- amorphous SiO2 surface with OH at an areal density of 4.1 nm⁻², Si atom (in Cl3Si; bonded to 3 Cl, and to O of the surface) of the adsorbed product of the step O-H* + Si(nPr)Cl3 → O-SiCl3* + C3H8, adsorbate coverage of 0.69 per nm²: r²SCAN ΔSCF on r²SCAN+rVV10 geometries (remark: its lab check passed, but had no case like this; one small patch, and a learned potential made the glass; the surface is metastable, as it has a lower form; the product may have lower forms) Si 2p3/2 core ionization energy (relative to the vacuum level of the surface with no adsorbate, calibrated using one experimental peak) 109.60 eV, Si 2p3/2 CLS relative to the substrate component 0.74 eV, initial-state component of the Si 2p3/2 binding energy shift with respect to the substrate line 1.01 eV, screening component of the substrate-referenced silicon 2p3/2 binding-energy shift -0.27 eV
- Si(100)-(2×1), with one H on each dimer atom, surface Si atom (bonded to 2 H and 2 Si; 0.1 Å above the adsorbate-free surface's top heavy atom) beside reacted F2 (split into 2 × F (on Si)), coverage 0.85 per nm²: r²SCAN ΔSCF on r²SCAN+rVV10 geometries (remark: other products may be lower) Si 2p3/2 core ionization energy (relative to the vacuum level of the surface with no adsorbate, calibrated using one experimental peak) 104.21 eV, Si 2p3/2 CLS relative to the substrate component 0.36 eV, initial-state component of the Si 2p3/2 binding energy shift with respect to the substrate line -0.19 eV, screening component of the substrate-referenced silicon 2p3/2 binding-energy shift 0.55 eV
- clean NiSi(010) surface (indexed in Pnma with b as the shortest axis), surface Si atom (bonded to 4 Ni and Si, and to Ni of the adsorbate; level with the adsorbate-free surface's top heavy atom) beside reacted Ni(CO)4 (split into C3NiO3 (on Ni and Si) and CO (on Ni)), adsorbate coverage of 0.89 per nm²: PBEsol ΔSCF on r²SCAN+rVV10 geometries (remark: its lab check passed, but had no case like this; the thin slab distorts; the surface is metastable, as it has a lower form; other products may be lower) Si 2p3/2 XPS peak position on a Fermi-referenced binding-energy scale calibrated with one measured line 99.68 eV, Si 2p3/2 CLS relative to the substrate component -0.08 eV